Calculated properties

Within HSE06+BSE, elemental sulfur (space group P3<sub>2</sub>21) is found to have a binding energy of the lowest direct exciton of 0.766 eV, an energy of the lowest bright exciton of 2.996 eV and a refractive index at 589 nm with excitons of 2.605. Experimentally, S (α, orthorhombic, Fddd) has a refractive index of 2.0377 (at 589 nm, orthorhombic).
intermetallic CoPt<sub>7</sub> (space group Fm-3m) (under biaxial strain of +1% in the (001) plane) was studied in LDA (remark: doubtful), where its density of states within about 0.2 eV of the Fermi level equals 1.457 states/eV per atom.
Within PET-OMat-S (machine-learned potential), As<sub>5</sub>BGaIn<sub>3</sub> (space group R3m) is found to have a lowest optical phonon at the zone centre (negative if imaginary) of 34.14 cm⁻¹.
As<sub>3</sub>OZr<sub>4</sub> (space group Cmmm) was studied in SevenNet-l3i5 (machine-learned potential), where its lowest optical phonon at the zone centre (negative if imaginary) equals 38.55 cm⁻¹.